Computed values

With DFT-PBEsol, we obtain for Co₃CuGe₄ (Pm) a modulus of elasticity in shear of 74 GPa and a modulus of elasticity in tension of 191 GPa. With r2SCAN+rVV10, we obtain for In₈As₇NS₃₂ (P4̄) a modulus of elasticity in shear of 12 GPa and a modulus of elasticity in tension of 32 GPa. With r2SCAN+rVV10, we obtain for Li₂SiTeO₆ (R3) a modulus of elasticity in shear of 51 GPa and a modulus of elasticity in tension of 133 GPa. With DFT-r2SCAN, we obtain for NaLi2VSi4O12 (P-1) a modulus of elasticity in shear of 33 GPa and a modulus of elasticity in tension of 84 GPa. Calculations on LiZn₅Ti₁₂O₃₀ (Cm) with DFT-r2SCAN yield a modulus of elasticity in shear of 62 GPa and a modulus of elasticity in tension of 165 GPa. Calculations on barium metatantalate (P4/mmm) with DFT-r2SCAN yield a modulus of elasticity in shear of 97 GPa and a modulus of elasticity in tension of 254 GPa. With DFT-PBEsol, we obtain for Sc5Hf3 (P-6m2) a modulus of elasticity in shear of 45 GPa and a modulus of elasticity in tension of 114 GPa. Calculations on Y₂Be₂O₅ (C2/c) with DFT-r2SCAN yield a modulus of elasticity in shear of 97 GPa and a modulus of elasticity in tension of 243 GPa. With DFT-r2SCAN, we obtain for MnSc₅Nb₆O₂₄ (P1̄) a modulus of elasticity in shear of 70 GPa and a modulus of elasticity in tension of 185 GPa. With r2SCAN+rVV10, we obtain for ordered Sn₀.₇₅Ge₀.₂₅S₂ (R3̄m) a modulus of elasticity in shear of 23 GPa and a modulus of elasticity in tension of 56 GPa. With DFT-r2SCAN, we obtain for Zn₂Ge₃O₈ (P4₃32) a modulus of elasticity in shear of 66 GPa and a modulus of elasticity in tension of 175 GPa. Calculations on Cu₂HgZn₃Al₂Te₈ (C2) with DFT-r2SCAN yield a modulus of elasticity in shear of 24 GPa and a modulus of elasticity in tension of 62 GPa. With DFT-r2SCAN, we obtain for NaTi₂O₃ (P3̄m1) a modulus of elasticity in shear of 86 GPa and a modulus of elasticity in tension of 215 GPa. With DFT-r2SCAN, we obtain for KRh₂GeAs (Cmcm) a modulus of elasticity in shear of 26 GPa and a modulus of elasticity in tension of 65 GPa. Calculations on Hf₃CrC₃ (Cm) with DFT-r2SCAN yield a modulus of elasticity in shear of 135 GPa and a modulus of elasticity in tension of 324 GPa. Calculations on EuHg7P16 (P-6m2) with r2SCAN+rVV10 yield a modulus of elasticity in shear of 14 GPa and a modulus of elasticity in tension of 36 GPa.